DFT results

compound	space group	system	functional	MLIP molecular adsorption energy of H2 (MLIP-relaxed structures) [eV]
Ni4Nb2O9	Pbcn	(100) surface	PET-MAD	-0.15
Mg4Ag5In	R-3m	(10-110) surface	PET-MAD	-0.05
UNiRu2	P4/mmm	(112) surface	PET-MAD	-0.64
c-S2Ti(100)	-	-	PET-MAD	-0.06
HfCuGe	I4/mmm	(112) surface	PET-MAD	-0.38